According to r2SCAN, Ti<sub>2</sub>InC MAX phase has a r2SCAN square-wire resistivity ρ (w = 8 nm, T = 300 K, any SOC correction included) of 18.1 μΩ-cm, an electron transport relaxation time τ<sub>tr</sub> at 300 K (Drude model, r2SCAN, incl. any SOC correction) of 31.7 fs, a phonon-limited resistivity at 77 K from the Ziman formula (r2SCAN, including any spin-orbit correction) of 1.03 μΩ-cm, a ħω_p (r2SCAN, incl. any SOC correction) of 3.62 eV, a relative increase in electron-phonon resistivity with temperature at 300 K in r²SCAN (spin-orbit correction included, if any) of 0.431 % per K and a resistivity anisotropy ρ<sub>max</sub>/ρ<sub>min</sub> (r2SCAN, with any spin-orbit correction) of 4.91.

At the HSE06 level, Er<sub>4</sub>O<sub>4</sub>S<sub>3</sub> (Amm2) (temperature: 300) shows a phonon thermal conductivity along c at 300 K from Boltzmann transport calculations with the HSE06 hybrid functional of 3.21 W m-1 K-1.

At the r2SCAN level, CaScPt<sub>2</sub> (P4/mmm) shows an average volume per atom of 19.3 Å³/atom.

At the r²SCAN+rVV10 level, La<sub>3</sub>Ga<sub>3</sub>Al (C2/m) shows a width of the spectral range with hyperbolic behavior of 0.00 eV, a CIE 1976 a,b chroma of 1, a CIELAB L* of 79, a colour coordinate a* of -1, a CIELAB b* of -1 and a lowest of the three principal plasma energies of 1.60 eV.

At the phonons at Γ and the response to a field (r²SCAN+rVV10) level, Cd<sub>3</sub>SeS<sub>2</sub> (Fdd2) shows a total (electronic + ionic) dielectric constant passed to AMSET of 9.3 and an effective polar optical phonon energy ħω_po of 33 meV.

According to DD-RSH-CAM with spin-orbit coupling, La<sub>3</sub>Zn<sub>3</sub>Ge<sub>2</sub>SbO<sub>14</sub> (P3) has a theoretical DD-RSH-CAM minimum direct gap minus fundamental gap of 0.03 eV.

According to r2SCAN, TbFe4Al8 (I4/mmm) has an average volume per atom of 14.6 Å³/atom.

At the r2SCAN level, Cs<sub>2</sub>AuHg (Amm2) shows a ΔE<sub>f</sub> of -0.32 eV/atom.

According to r²SCAN+rVV10, Sc6O (P-31m) has a magnetic moment per atom of 0.00 Bohr magnetons per atom.

At the r2SCAN level, ZrCoGe (Pnma) shows an average volume per atom of 15.6 Å³/atom.

At the DD-RSH-CAM with spin-orbit coupling level, YGaO<sub>3</sub> (R-3) shows a theoretical DD-RSH-CAM minimum direct gap minus fundamental gap of 0.28 eV.

According to r²SCAN+rVV10, SrInBi (P4/nmm) has a Drude plasma frequency for E ∥ a of 2.93 eV, a plasma frequency for light polarized along b of 2.93 eV, an ω<sub>p</sub>,c of 2.98 eV and a max. eigenvalue of the ω<sub>p</sub> tensor of 2.98 eV.

According to r2SCAN, CsCl-type SmRh (110) has a surface energy per unit area of 1.22 J/m2.

At the PBEsol, with independent particles level, Sc4Mg3Zn (P4/mmm) (gap: HSE06, wavelength: 365, period: 100, width: 30, height: 150) shows a 365 nm refractive index (RI) of the film of 1.52 and an extinction coefficient k of the film at 365 nm of 1.88.

At the r2SCAN level, LaZnSbO (P4/nmm) (temperature: 300) shows a lattice thermal conductivity along the most conductive direction at 300 K (r2SCAN) of 4.75 W m-1 K-1, an average LTC at 300 K excluding isotope scattering, from r2SCAN Boltzmann transport calculations of 3.66 W m-1 K-1, a Γ<sub>4ph</sub>/Γ<sub>total</sub> of heat-carrying phonons at 300 K (r2SCAN, BTE) of 13.3 %, a cutoff MFP giving half of the total lattice thermal conductivity at 300 K by the BTE with the r2SCAN meta-GGA of 14.8 nm, a r2SCAN phonon thermal conductivity in the a direction at 300 K from Boltzmann transport theory of 4.75 W m-1 K-1 and a b-axis lattice thermal conductivity at 300 K from the Boltzmann transport equation with r2SCAN of 4.75 W m-1 K-1.

At the Meep, on r²SCAN level, Y<sub>6</sub>MnTe<sub>2</sub> (P-62m) shows a wire-grid polarisation extinction ratio for 248 nm light of 26.2 dB and a WGP transmission T (λ = 248 nm) of 44 %.

At the Boltzmann equation in r²SCAN+U level, Co(VO)<sub>2</sub>(PO<sub>4</sub>)<sub>2</sub> (P2<sub>1</sub>/c) (remark: without scattering by spins) shows a κ<sub>L</sub>,max/κ<sub>L</sub>,min at 300 K from the r²SCAN+U phonon BTE of 1.64, a κ<sub>lat</sub> along the lowest-conductivity axis (T = 300 K, BTE, r²SCAN+U) of 4.18 W m-1 K-1, a Tr(κ<sub>ph</sub>)/3 at 300 K from the phonon Boltzmann equation at the r2SCAN+U level of 5.37 W m-1 K-1 and a r2SCAN+U direction-averaged lattice thermal conductivity κ<sub>L</sub> for 20 nm grains at 300 K of 2.44 W m-1 K-1.

According to r2SCAN, CaPtZn<sub>2</sub> (Cmcm) has a ΔE<sub>f</sub> of -0.66 eV/atom.

According to HSE06, MgMnSe<sub>2</sub> (R-3m) has a theoretical electronic band gap of 2.39 eV.

At the r²SCAN+rVV10 level, Mg<sub>2</sub>CdS<sub>3</sub> (Cmc2<sub>1</sub>) shows a theoretical smallest direct band-gap energy E<sub>g</sub>,dir of 3.18 eV.

At the the Bethe-Salpeter equation for an X-ray absorption spectrum (on r²SCAN's bands) level, Ag<sub>2</sub>HgGeTe<sub>2</sub>S<sub>2</sub> (C2) shows a BSE absorption cross-section at the first S K-edge peak of 0.18 Mb.

According to r2SCAN, Zn2GeS4 (I-42m) has a B<sub>0</sub> of 48 GPa.

According to r²SCAN+U, KMn<sub>3</sub>O<sub>6</sub> (Cm) has a magnetic moment per atom of 0.00 Bohr magnetons per atom.

At the HSE06 level, CrGeO4 (Cmmm) shows a theoretical electronic band gap of 0.00 eV.

At the r2SCAN level, Sr<sub>2</sub>PdO<sub>3</sub> (C2/c) shows a ΔE<sub>f</sub> of -2.28 eV/atom.

As measured, Fe2SiO4 (fayalite, Pnma) has a size of the birefringence of 0.052 and a refractive index of 1.86 (at 589 nm, single listed value). At the HSE06, on the structure from r²SCAN+U, of the electrons alone, at long wavelengths level, ahrensite (iron orthosilicate) shows a birefringence magnitude of 0.005 and a n of 1.957.

At the r²SCANh level, LuZnGaO<sub>4</sub> (P2/m) (remark: without LO-TO splitting) shows a top zone-centre optical mode of 679 cm-1.

At the r2SCAN level, ScMgIn (P6<sub>3</sub>/mmc) shows a mass density of 4.62 g/cc, a decomposition energy (negative if stable) of -2 meV/atom, an atomisation energy per atom of 3.10 eV/atom and a N(E<sub>F</sub>) of 0.20 per eV per atom.

At the r²SCAN+rVV10 level, AgIn<sub>3</sub>P<sub>2</sub>Te<sub>2</sub> (P-4m2) shows a lattice thermal conductivity along the most conductive direction at 300 K (BTE, r2SCAN) of 2.46 W m-1 K-1.

According to HSE06, Mg<sub>2</sub>InN (P6<sub>3</sub>/mmc) has a mass density of 4.31 g/cc and a decomposition energy (negative if stable) of 51 meV/atom.

According to HSE06, Cd<sub>2</sub>SnSiP<sub>4</sub> (I-4) has an average volume per atom of 23.3 Å³/atom.

At the BSE on r²SCAN level, CaPtF6 (R-3) shows a X-ray linear dichroism (XLD) at the fluorine K edge of 0.121 Mb and a BSE depth of the lowest-energy F K-edge XAS peak below the CBM of 4.6 eV.